Calculated properties

Within HSE06//r2SCAN+rVV10, the removal of one surface atom as CF4(g) on initially bare 4H-SiC(11-20) after adsorption of 7.5 HF per nm² (1.07 nm² cell) (remark: not checked against measurements; an upper bound) is found to have a lowest-energy removal cost among the sites examined, any ligands taken off the surface of 13.26 eV. CdTe in F-43m (in shear on (110) along [001], other stresses relaxed) was studied in r²SCAN, where its volume strain εV under 21% applied shear strain equals -1.4 %, its volume strain εV under 24.5% applied shear strain equals -2.4 % and its volume strain εV under 25.4% applied shear strain equals -3.4 %. An ordered monolayer of the phosphonic acid C6H2F5O3P (R-PO(OH)2 → RPO3H* + H*, R = pentafluorophenyl, H* on a surface anion) on unpassivated (10-10) face of wurtzite ZnO (2.39 molecules per nm², 2 per cell) was studied in optB88-vdW on rev-vdW-DF2 geometries (remark: this kind of calculation missed its lab check; such changes were mostly too negative; protons moved, so the layer isn't quite the equation's product), where its work function shift relative to the uncoated surface, from the vacuum potential step in the absence of band bending equals 0.95 eV. the reaction 2 MoOCl4(g) + 4 H2(g) + 4/3 NH3(g) → Mo2N(s) + 1/6 N2(g) + 8 HCl(g) + 2 H2O(g) was studied in rev-vdW-DF2 (remark: this method missed its lab check, putting depositions too far uphill), where its electronic contribution to the reaction energy equals 1.58 eV, its Gibbs reaction energy at 200 °C, all gases at 1 bar each equals -0.48 eV, its Gibbs reaction energy at 300 °C, all gases at 1 bar each equals -0.91 eV and its Gibbs reaction energy at 400 °C, all gases at 1 bar each equals -1.32 eV. Within r2SCAN+rVV10 on r2SCAN geometries, cleavage fracture along a (111) sheet of Fe_i defects in Si in Fd-3m (1.95 Fe per nm² or 1 per 4 primitive cells of the plane, neutral cell, cut between atomic planes 2.36 Å apart) (remark: not checked against measurements; may depend on the slab's thickness; less certain, as the guest may lift the face's reconstruction) is found to have a relative change in relaxed work of separation with respect to the pure crystal of -6.2 % and an ideal work of separation to form two relaxed surfaces of 3.10 J/m². Within HSE06, O(N) in sinoite (Si2N2O) (net spin 0 μB at charge -1 and 1 μB at charge -2, in a metastable form at charge -2) (remark: one charge is never the lowest (negative U); one charge would lose its carrier to a band; such energies were too low in their lab check) is found to have a vertical absorption energy for exciting an electron from the defect at charge -2 to the conduction band of 1.84 eV and a classical (Franck-Condon) emission energy for radiative hole capture at charge -2 of 4.76 eV. thermal ALD of MoSi2 on Mo/Si-terminated tetragonal MoSi2(110) from MoCl4, then SiH2I2 (doses: 10 Pa for 2 s then 100 Pa for 10 s, with 5 s purges) was studied in a mean-field microkinetic model on RPBE//rev-vdW-DF2 (worse than guessing on published processes) (remark: this model missed its lab check; some by-products' volatility is assumed; no growth of MoSi2; that may be false, as this functional puts deposition too far uphill), where its net Mo atom uptake per ALD cycle at 100 °C equals 0.0080 atoms/nm² and its net Si atom uptake per ALD cycle at 100 °C equals 0.016 atoms/nm². O-site F in amorphous In-Zn mixed oxide ([In]:[Zn] = 1:1) (at an O site originally bonded to Zn at 1.92 Å, Zn at 1.96 Å, Zn at 2.04 Å, In at 2.21 Å) was studied in HSE06 (relaxed in HSE06) (remark: a learned potential made the glass; not checked against measurements; one site in one model; includes a lasting rearrangement of the glass), where its Fermi level, counted upwards from the conduction band minimum, at which the ion takes two electrons and parts into a neutral O vacancy and a distant ion (charge +1) equals 0.95 eV.